Calculated properties

Compound, Symmetry, System, Theory, Remark, Result
monoclinic hafnium oxide, -, "W_{Hf}-Vac_{Hf} complex, in its lowest form at each charge", DD-r2SCAN, not checked against measurements, "relaxation volume (charge -2, Fermi level at the valence band top) 1.3 Å³; relaxation volume (charge -2, Fermi level at the conduction band bottom) -1.2 Å³; slope of the formation energy with tensile biaxial strain in the (001) plane (charge -2, Fermi level at the valence band top) -77 meV/%; slope of the formation energy with tensile strain under uniaxial stress along [100] (charge -2, Fermi level at the valence band top) -109 meV/%"
diamond cubic Si, Fd-3m, "Ga on Si's site next to a vacancy of Si, in the lowest form on its migration path", DFT-HSE06, the same calculation in r2SCAN missed its lab check, "relaxation volume (charge -1, Fermi level at the valence band top) -8.3 Å³; relaxation volume (charge -1, Fermi level at the conduction band bottom) -5.4 Å³"
MgO (magnesium oxide), -, "point defect Cr_{Mg}, in its lowest form at each charge", DD-r2SCAN, not checked against measurements, relaxation volume (charge 0) 3.2 Å³
4H-silicon carbide, P63mc, "B_{C}-F_{i} complex, in its lowest form at each charge", DFT-HSE06, not checked against measurements, "relaxation volume (charge +1, Fermi level at the valence band top) 13.5 Å³; relaxation volume (charge +1, Fermi level at the conduction band bottom) 13.9 Å³; slope of the formation energy with tensile biaxial strain in the (001) plane (charge +1, Fermi level at the valence band top) -232 meV/%; slope of the formation energy with tensile strain under uniaxial stress along [100] (charge +1, Fermi level at the valence band top, minimum over orientations) -127 meV/%; slope of the formation energy with tensile strain under uniaxial stress along [100] (charge +1, Fermi level at the valence band top, maximum over orientations) -74 meV/%"
alpha-quartz SiO2, P3221, "interstitial Au, in the lowest form on its migration path", DFT-PBEsol, a rival form or path lies close; not checked against measurements, "relaxation volume (charge -1, Fermi level at the valence band top) 44.1 Å³; relaxation volume (charge -1, Fermi level at the conduction band bottom) 31.6 Å³"
α-alumina, -, "point defect Hg_{Al}, in its lowest form at each charge", DFT-HSE06, not checked against measurements, "relaxation volume (charge -1, Fermi level at the valence band top) 14.3 Å³; relaxation volume (charge -1, Fermi level at the conduction band bottom) 6.1 Å³; slope of the formation energy with tensile biaxial strain in the (001) plane (charge -1, Fermi level at the valence band top) -521 meV/%; slope of the formation energy with tensile strain under uniaxial stress along [100] (charge -1, Fermi level at the valence band top) -183 meV/%"
beta-Si3N4, P63/m, "interstitial P, in the lowest form on its migration path", DFT-PBEsol, a rival form or path lies close; not checked against measurements, "relaxation volume (charge +1, Fermi level at the valence band top) 4.3 Å³; relaxation volume (charge +1, Fermi level at the conduction band bottom) 6.4 Å³"
tetragonal germanium dioxide, -, "point defect Mo_{Ge}, in its lowest form at each charge", DFT-r2SCAN, not checked against measurements, "relaxation volume (charge +2, Fermi level at the valence band top) 6.9 Å³; relaxation volume (charge +2, Fermi level at the conduction band bottom) 23.4 Å³; slope of the formation energy with tensile biaxial strain in the (001) plane (charge +2, Fermi level at the valence band top) -131 meV/%; slope of the formation energy with tensile strain under uniaxial stress along [100] (charge +2, Fermi level at the valence band top) -35 meV/%"
GaN (gallium nitride), -, "point defect Na_{Ga}, in its lowest form at each charge", DFT-HSE06, not checked against measurements, "relaxation volume (charge -2, Fermi level at the valence band top) 8.5 Å³; relaxation volume (charge -2, Fermi level at the conduction band bottom) -3.7 Å³; slope of the formation energy with tensile biaxial strain in the (001) plane (charge -2, Fermi level at the valence band top) -139 meV/%; slope of the formation energy with tensile strain under uniaxial stress along [100] (charge -2, Fermi level at the valence band top) -47 meV/%"
AlN (aluminum nitride), -, "O_{N}-O_{N} complex, in its lowest form at each charge", DFT-HSE06, the pair may not be bound; not checked against measurements, "relaxation volume (charge +2, Fermi level at the valence band top) -1.0 Å³; relaxation volume (charge +2, Fermi level at the conduction band bottom) 13.0 Å³; slope of the formation energy with tensile biaxial strain in the (001) plane (charge +2, Fermi level at the valence band top) 204 meV/%; slope of the formation energy with tensile strain under uniaxial stress along [100] (charge +2, Fermi level at the valence band top, minimum over orientations) 69 meV/%; slope of the formation energy with tensile strain under uniaxial stress along [100] (charge +2, Fermi level at the valence band top, maximum over orientations) 74 meV/%"
zinc-blende SiGe, -, "F_{i}-O_{i} complex, an ordered alloy, in its lowest form at each charge", DFT-r2SCAN, not checked against measurements, "relaxation volume (charge +1, Fermi level at the valence band top) 23.3 Å³; relaxation volume (charge +1, Fermi level at the conduction band bottom) 20.4 Å³; slope of the formation energy with tensile biaxial strain in the (001) plane (charge +1, Fermi level at the valence band top, minimum over orientations) -166 meV/%; slope of the formation energy with tensile biaxial strain in the (001) plane (charge +1, Fermi level at the valence band top, maximum over orientations) -146 meV/%; slope of the formation energy with tensile strain under uniaxial stress along [110] (charge +1, Fermi level at the valence band top, minimum over orientations) -120 meV/%; slope of the formation energy with tensile strain under uniaxial stress along [110] (charge +1, Fermi level at the valence band top, maximum over orientations) -21 meV/%"